r²SCAN run on monoclinic Hf₂Ti₃Bi₂ [C2/m, no. 12] finished: per-atom electron population of the occupied Bi(6p) states = 3.7, occupied Bi 6p band center relative to the Fermi level = -3.64 eV
r²SCAN run on cubic La₂₁Mn₈C₁₂Bi₇ [Fm3̄m, no. 225] finished: per-atom electron population of the occupied La(5d) states = 2.0, per-atom electron population of the occupied La(4f) states = 0.2, occupied La 4f band center relative to the Fermi level = -1.84 eV, per-atom electron population of the occupied Mn(3d) states = 5.6, occupied Mn 3d band center relative to the Fermi level = -2.70 eV, per-atom electron population of the occupied C(2p) states = 3.3